Crystal	Space group	System	Theory	Remark	Isotropic ⁵⁷Fe hyperfine coupling constant A_iso [MHz]	Anisotropic ⁵⁷Fe hyperfine coupling constant b (A∥ = a + 2b) [MHz]
diamond cubic silicon	-	(In_Si + Fe_i) complex, charge 0, spin 3/2, about C2v symmetry, nucleus: Fe with 9 Si at 2.42 to 2.81 Å and 1 In at 2.74 Å, part of the defect and with the most spin	DFT-HSE06	transition-metal guests' couplings missed their lab check; the orbital term is left out, and may be large	-13.7	-2.22
α-quartz silica	-	Fe_Si defect, charge 0, spin 2, about C2 symmetry, nucleus: Fe with 4 O at 1.74 to 1.76 Å, part of the defect and with the most spin	DD-PBE0 on HSE06 geometries	transition-metal guests' couplings missed their lab check; the orbital term is left out, and may be large	-16.9	2.73
monoclinic HfO2	P21/c	interstitial Fe, charge +2, spin 2, about Ci symmetry, nucleus: Fe with 4 O at 1.94 to 1.98 Å and 2 Hf at 2.54 Å, part of the defect and with the most spin	DD-PBE0 on HSE06 geometries	transition-metal guests' couplings missed their lab check; the orbital term is left out, and may be large	-11.9	-5.24
beta-silicon nitride	-	Fe_Si defect, charge -1, spin 5/2, about Cs symmetry, nucleus: Fe with 4 N at 1.89 to 1.90 Å, part of the defect and with the most spin	r2SCAN on HSE06 geometries	transition-metal guests' couplings missed their lab check; the orbital term is left out, and may be large	-11.1	0.27
wurtzite zinc oxide	P63mc	Fe_Zn defect, charge +1, spin 5/2, about C3v symmetry, nucleus: Fe with 4 O at 1.89 to 1.90 Å, part of the defect and with the most spin	PBEsol on HSE06 geometries	transition-metal guests' couplings missed their lab check; the orbital term is left out, and may be large	-14.3	0.03
sinoite (disilicon dinitride oxide)	-	Fe_Si defect, charge -1, spin 5/2, about C1 symmetry, nucleus: Fe with 1 O at 1.82 Å and 3 N at 1.89 to 1.91 Å, part of the defect and with the most spin	r2SCAN on HSE06 geometries	transition-metal guests' couplings missed their lab check; the orbital term is left out, and may be large	-12.5	-0.16
cubic indium oxide	-	Fe_In defect, charge +2, spin 3/2, on the In site with 6 O at a mean 2.18 Å, about S6 symmetry, nucleus: Fe with 6 O at 1.91 Å, part of the defect and with the most spin	PBEsol on HSE06 geometries	transition-metal guests' couplings missed their lab check; the orbital term is left out, and may be large	-13.3	0.47
ordered Hf0.5Zr0.5O2	Pc	Fe_Hf defect, polar orthorhombic phase, Hf and Zr in alternate (001) planes, charge +2, spin 2, about C1 symmetry, nucleus: Fe with 6 O at 1.79 to 1.94 Å, part of the defect and with the most spin	DFT-HSE06	transition-metal guests' couplings missed their lab check; a lower, rearranged state exists; the ground state is unsure; the orbital term is left out, and may be large	-11.7	-0.79
beta-gallium oxide	C2/m	Fe_Ga defect, charge 0, spin 5/2, on the Ga site with 6 O at a mean 2.00 Å, about Cs symmetry, nucleus: Fe with 6 O at 1.96 to 2.12 Å, part of the defect and with the most spin	DD-PBE0 on HSE06 geometries	transition-metal guests' couplings missed their lab check; the orbital term is left out, and may be large	-21.2	0.08